Simulation summary

Formula; Space group; Case; Functional; Remark; Result; lab value
(001) ScLuO3 surface; No. 12; 5.9 Å thick film; LAK; -; electron affinity χ 2.35 eV; -
InGaAs2; P3m1; (11-20) surface, 10.3 Å film; HSE06; -; calculated minimum direct band gap 1.646 eV; Ga0.5In0.5As (alloy, F-43m): band gap 0.72 eV (polycrystal, 300 K, direct, n = 5e16 to 2.5e18 cm-3, photoconductivity)
(100) Ni2Cu5 surface; No. 12; 8.2 Å thick film; WC; doubtful: it includes the strain energy of another functional's geometry; surface energy 2.06 J/m2; -
Ac4O4BrCl3; No. 107; -; PBEsol; doubtful; direction-averaged hole mass mh (harmonic mean) 1.486 m_0; -
MgZnSnGeO6; No. 146; -; PBEsol; -; "density 5.924 g/cm3; average nearest-neighbour interatomic distance 1.953 Å; lattice constant a 5.137 Å; c-axis length 13.88 Å; mean Ge–neighbor distance (6 nearest neighbors) 1.925 Å; mean Sn–neighbor distance (6 nearest neighbors) 2.080 Å"; -
Nb3W; No. 225; -; PET-MAD-S 1.6 (machine-learned potential); -; "speed of sound (shear waves, polycrystal) 1.623 km/s; Debye temperature from elastic wave velocities 210.6 K"; -
MgLa6Al; No. 123; neutral vacant Al site (Va_Al), 32-atom supercell; PBEsol; -; N(E) within ~0.4 eV of EF 1.359 states/eV per atom; -
BiCuSeO; P4/nmm; -; PBE; -; volume 17.8 Å³/atom; -
PbCdBr4; P2/m; neutral Cd-on-Pb antisite, 24-atom cell, from the pure elements; MACE-MPA-0 (machine-learned potential); doubtful: it includes the strain energy of another functional's geometry; E_f 0.00 eV; -
(100) WMoSi4 surface; No. 12; 7.8 Å thick film; PBEsol; -; "average nearest-neighbour interatomic distance 2.533 Å; slab thickness between the outermost nuclei 6.309 Å; shortest interatomic distance d_min 2.522 Å"; -
(11-20) w-BN surface; -; 12.8 Å thick film; PBE; -; electron affinity χ 2.68 eV; BN (cubic, F-43m): electron affinity -0.3 eV
MgSnO2; No. 6; neutral vacant O site (Va_O) (site 4 of 6), pure-element reservoirs, 24-atom supercell; PBEsol+D3(BJ); doubtful: it includes the strain energy of another functional's geometry; E_f 4.11 eV; -
karrooite (MgTi2O5); Cmcm; (001) surface, 15.2 Å film; PBE; -; electron affinity χ 3.91 eV; -
(11-20) 4H-ZnS surface; -; 3.8 Å thick film; PBE0; -; calculated VBM–CBM gap 4.88 eV; bulk ZnS (4H, P63mc): band gap 3.85 eV
(100) Nb5V2 surface; No. 12; 4.6 Å thick film; PET-OMat-S (machine-learned potential); -; surface energy 2.13 J/m2; -
InBi; No. 129; substitutional Pb impurity at the In site (Pb_In), substituted fraction x = 1/16; PBE; -; substitution energy 0.08 eV; -